First-principles data

In₂ScYN₄ (C2/m, No. 12), +2.4% (001) biaxial strain, out-of-plane dimension fixed by r²SCAN → static relative permittivity 85.8
Sc₂MgSiO₆ (R3, No. 146) by r²SCAN → static relative permittivity 14.5
SnZnNa₂Se₄ (I-42m, No. 121) by GGA-PBEsol (remark: doubtful) → static relative permittivity 8.6
ZnLiNaS₂ (P3m1, No. 156) by GGA-PBEsol → static relative permittivity 9.5